three-coordinated Si bonded to one Ge, one O and one Si near the interface of HfO₂/SiO₂ on Si₀.₇₅Ge₀.₂₅(001) biaxially strained to Si, 0.6 Å into the Si0.75Ge0.25 from interface 1, the upper (001) face of Si0.75Ge0.25 against SiO2, total charge 0, reaction: Si-H + H2O → Si-OH + H2
functional: HSE06
remark: one path at one site in one model; the products have a lower arrangement; not checked against measurements
back-reaction barrier, E_b,rev: 1.54 eV

Si dangling bond back-bonded to three O atoms near the interface of SiO₂ on the polar (0001) and (000-1) faces of 4H-SiC, 4.6 Å into the amorphous SiO2 from interface 1, the Si face, (0001), of 4H-SiC against SiO2, total charge 0, reaction: Si• + HF → Si-F + H
functional: LC-ωPBE
remark: one path at one site in one model; the released atom ends up bonded, not free; an end point may not be fully relaxed; more than one step, with one saddle converged; not checked against measurements
back-reaction barrier, E_b,rev: 4.32 eV

a Ge dangling bond (backed by three Ge) near the interface of Al2O3 on Ge(001), 0.6 Å into the Ge from interface 2, the lower (001) face of Ge against Al2O3, total charge +1, reaction: Ge-H + H on an anion → bare Ge + H2
functional: HSE06
remark: one path at one site in one model; the end was held apart, and is no minimum; a doubtful saddle; no saddle lies above both ends; not checked against measurements
back-reaction barrier, E_b,rev: 0.00 eV

SiO₂ on (110)-oriented Si, Si dangling bond (backed by three Si, a centre of the Pb family) near the interface, 0.9 Å into the Si from interface 1, total charge 0, reaction: Si• + H2O → Si-OH + H
functional: LC-ωPBE
remark: one path at one site in one model; the bonds that change differ from those named; the released atom ends up bonded, not free; not checked against measurements
back-reaction barrier, E_b,rev: 1.15 eV